- ordered Ga0.75Al0.25Sb0.25As0.75 (#6): TASK m_e* 0.15 mₑ